| crystal | theory | adsorbate Ta–N bond length [Å] | adsorbate N–H bond length [Å] |
|---|---|---|---|
| Ta(HBr)(NH2)Br3 adsorbed on N-terminated ε-TaN(10-11) | rev-vdW-DF2 | 2.23 | 1.03 |